First-principles data

r2SCAN run on CdCrO3(SO4) [P21] finished: atomic volume = 16.4 Å³ per atom